Computed values

[DFT (r2SCAN)] Zr₅Mn (Cmmm): ħω_p = 3.48 eV, rms electron group velocity at EF = 4.06 ×10⁵ m/s, λ × ρ0 = 17.6 ×10⁻¹⁶ Ω m², lowest free-carrier plasma energy = 3.01 eV, maximum plasma frequency = 3.98 eV, resistivity scaling figure of merit ρλ for the best axis = 13.7 ×10⁻¹⁶ Ω m²
[r2SCAN+rVV10 shifted to the HSE06 gap] C₁₃H₉AuCl₃N (P1̄): calculated energy difference ΔE (absorption onset minus band gap) = 0.80 eV, direct-transition absorption onset at α = 10 × 10⁴ cm⁻¹ = 2.94 eV, direct-transition absorption coefficient α(589 nm) = 0.00 per μm, ideal solar conversion efficiency of a 0.5 micron thick PV cell without phonon-assisted absorption = 8.4 %
[DFT (r2SCAN)] LiHC₂O₂ (P1̄): Eg (r2SCAN, no SOC) = 3.59 eV
[DFT (r2SCAN)] Hf₂Zr₂N₃ (C2/m): C_abs/V of a small sphere in water (400–700 nm) = 18 μm²/μm³, C_abs/V of a small sphere in water (700–1350 nm) = 4.9 μm²/μm³
[r2SCAN+U] Ca₂TaWO₆ (P2₁/c): 11 component of the elastic stiffness tensor in Voigt notation = 265 GPa, 12 component of the elastic stiffness tensor in Voigt notation = 164 GPa, 13 component of the elastic stiffness tensor in Voigt notation = 91.9 GPa, 22 component of the elastic stiffness tensor in Voigt notation = 303 GPa, 23 component of the elastic stiffness tensor in Voigt notation = 93.1 GPa, 33 component of the elastic stiffness tensor in Voigt notation = 333 GPa
[DFT (r2SCAN)] Ti2V2Al (I4/mmm): bare intraband plasma frequency ħω_p = 3.18 eV, lowest plasmon energy = 16.82 eV, solar absorptance αs (opaque) = 43 %, visible light transmittance of a 10 nm film = 18 %, mean imaginary part of the interband dielectric function from 800 to 2500 nm = 34
[DFT (r2SCAN)] Ba₃Ca₅ (R3̄m): bulk resistivity times mean free path along the axis where the product is largest = 764 ×10⁻¹⁶ Ω m²
[DFT (r2SCAN)] ZrCo₄Rh (F4̄3m): closest Co–Co contact distance = 2.39 Å, Co–Rh nearest-neighbor distance = 2.81 Å, Zr–Co nearest-neighbor distance = 2.81 Å
[DFT (r2SCAN)] Cu₂NiS₄ (Imma): bulk resistivity times mean free path along the axis where the product is largest = 23.7 ×10⁻¹⁶ Ω m²
[DFT (r2SCAN)] Au₆Sn₂Ge (C2/m): formation energy from the elements = 0.05 eV atom⁻¹
[DFT (r2SCAN)] Zn₇Al (Fm3̄m) (remark: elastically unstable): 11 component of the elastic stiffness tensor in Voigt notation = 146 GPa, 12 component of the elastic stiffness tensor in Voigt notation = 58.6 GPa, 44 component of the elastic stiffness tensor in Voigt notation = -1.6 GPa
[r2SCAN+rVV10] Ti(SeO3)2 (R3): 15 component of the elastic stiffness tensor in Voigt notation = -0.4 GPa
[DFT (r2SCAN)] Ca2YNbO6 (Pc): hydrostatic pressure coefficient of the energy gap = 11.1 meV/GPa, calculated volume deformation potential of the band gap aV = -1.39 eV, incompressibility K = 125 GPa
[r2SCAN+rVV10] C₁₆H₈F₄N₂ (C2/c): calculated minimum vertical gap between the valence and conduction bands = 3.30 eV
[r2SCAN+rVV10] C4H12AgCsN2O8S4 (C2/c): Bader partial charge averaged over Cs sites = 0.93 e, Bader partial charge averaged over Ag sites = 0.63 e, Bader partial charge averaged over C sites = -0.20 e, Bader partial charge averaged over O sites = -1.40 e, Bader partial charge averaged over N sites = -1.67 e, Bader partial charge averaged over H sites = 0.10 e
[r2SCAN+rVV10] C₁₀H₁₄N₂O₆ (C2): occupation n_2p per N atom = 3.2, N 2p-band center vs. VBM (occupied states) = -5.60 eV
[DFT (r2SCAN)] Zr₅Rh₆In (Immm): ε1 at 633 nm = 1.3, ε″(633 nm) = 15
[DFT (r2SCAN)] MoFe4Cu (F-43m): d ln μ/d ln V of the magnetic moment μ = 1.54, incompressibility K = 170 GPa
[r2SCAN+SOC] Th₂(CN₂)N₂ (I4/mmm): spin-orbit-induced spin splitting in the valence band = 0.00 meV, valence-band spin-splitting coefficient α = 0.00 eV Å, conduction-band spin splitting Δc = 0.00 meV, conduction-band spin-splitting coefficient α = 0.00 eV Å
[DFT (r2SCAN)] Tb₅Mg₂₄ (I4̄3m): R(450 nm) = 70 %, R(550 nm) = 68 %, R(633 nm) = 74 %, R(650 nm) = 74 %
[hybrid DFT (HSE06)] Ta₂S₃ (P2₁/m): calculated Eg = 0.00 eV
[DFT (r2SCAN)] La₆CoIrIn₂ (I4/mmm): ε1 at 633 nm = -1.5, ε″(633 nm) = 18
[DFT (r2SCAN)] Pr2B5 (C2/c): 11 component of the elastic stiffness tensor in Voigt notation = 224 GPa, 12 component of the elastic stiffness tensor in Voigt notation = 28.4 GPa, 13 component of the elastic stiffness tensor in Voigt notation = 73.7 GPa, 22 component of the elastic stiffness tensor in Voigt notation = 287 GPa, 23 component of the elastic stiffness tensor in Voigt notation = 40.7 GPa, 33 component of the elastic stiffness tensor in Voigt notation = 261 GPa
[hybrid DFT (HSE06)] SrPd(PO₄)₂ (C2/c): calculated minimum vertical gap between the valence and conduction bands = 2.91 eV, calculated band gap with SOC = 2.60 eV
[hybrid DFT (HSE06)] Mg₃₀AlSnO₃₂ (P4/mmm): calculated Eg = 1.16 eV
[DFT (r2SCAN)] Cs₂RbAg₂F₇ (I4/mmm): electronic DOS at the Fermi energy = 0.21 per eV per atom
[DFT (r2SCAN)] Au4In2Si (P21/m): ε1 at 633 nm = -19, ε″(633 nm) = 22
[DFT (r2SCAN)] Er₆Ni₂Sn (Immm) (remark: 4f levels left out): calculated band gap with SOC = 0.00 eV
[DFT (r2SCAN)] diindium trioxide (In₂O₃) (R3̄): energy above hull (E_hull) = 93 meV atom⁻¹, atomization energy per atom = 4.42 eV atom⁻¹, density ρ = 6.85 g/cm3 [experiment: In2O3 (Ia-3): cohesive energy 4.46 eV per atom (heats of formation); In2O3 (cubic bixbyite, Ia-3): density 7.1 g/cm³]
[DFT (r2SCAN)] SrZr(PO4)2 (C2/m): shear modulus μ = 41.8 GPa, elastic modulus = 103 GPa, negative ratio of transverse to axial strain = 0.24, density ρ = 3.65 g/cm3, incompressibility K = 57.5 GPa, universal anisotropy factor AU = 1.1
[DFT (r2SCAN)] Sr₄Ce₃PaN₈ (R3̄m): calculated Eg = 0.00 eV
[r2SCAN+rVV10] C₁₇H₁₈Br₂N₂O (C2/c): average volume per atom = 9.8 Å3/atom